With GGA-PBEsol, we obtain for Hf<sub>2</sub>NbBi in P4/mmm a lowest zone-center optical phonon frequency (negative if imaginary) of 94.78 1/cm. Calculations on ordered Mg<sub>0.25</sub>Cd<sub>0.75</sub>Te<sub>0.75</sub>Se<sub>0.25</sub> in R3m with GGA-PBEsol yield a lowest zone-center optical phonon frequency (negative if imaginary) of 34.84 1/cm.